First-principles data

We ran DFT (r2SCAN) on MgAl$_2$SnN$_4$(110) surface (Pc) (remark: may be polar) and found that its surface energy σ is 2.12 J/m^2.
When Ag$_4$CuCd$_7$In$_4$Se$_{15}$At(100) surface (P1) is calculated with DFT (r2SCAN) (remark: may be polar), the surface energy σ is 0.35 J/m^2.
When InSb$_2$Te$_4$(0001) surface (R-3m) is calculated with r2SCAN+rVV10, the surface energy σ is 0.17 J/m^2.
When the (110) surface of β-MgMoO4 (C2/m) is calculated with DFT (r2SCAN), the surface energy σ is 0.32 J/m^2.
We ran DFT (r2SCAN) on Ni$_3$PtGe$_4$(210) surface (Pm) (ISPIN = 1) and found that its surface energy σ is 1.34 J/m^2.
When Ca$_3$Ag$_8$BeV$_{16}$O$_{48}$(011) surface (P1) is calculated with DFT (PBEsol), the surface energy σ is 0.45 J/m^2.
When YAgO$_2$(01-12) surface (R-3m) is calculated with DFT (r2SCAN), the surface energy σ is 0.78 J/m^2.
We ran DFT (r2SCAN) on CoPt$_2$Zn(112) surface (P4/mmm) and found that its surface energy σ is 1.82 J/m^2.
When CaMg$_2$Pt(001) surface (Pnma) is calculated with DFT (r2SCAN), the surface energy σ is 0.84 J/m^2.
We ran DFT (r2SCAN) on Li$_4$La$_2$BeSiO$_8$(101) surface (P-42m) (remark: may be polar) and found that its surface energy σ is 1.79 J/m^2.
We ran r2SCAN+rVV10 on Rh$_8$CdZn$_7$Sb$_8$(111) surface (Fm-3m) and found that its surface energy σ is 1.18 J/m^2.
When GdBi$_5$Ge$_6$Te$_{15}$(10-12) surface (P31m) is calculated with r2SCAN+rVV10 (remark: perhaps lowered by a distortion), the surface energy σ is 0.43 J/m^2.